With HSE06, we obtain for the N_C defect near the polar-face SiO2/4H-SiC interface (at a depth of 3.9 Å in 4H-SiC, measured from interface 1 between its Si face (0001) and SiO2) (remark: one site in one model; a metastable level; this method missed its lab check) an E(0/-1) − E_V in terms of the 4H-SiC valence band edge of 3.08 eV.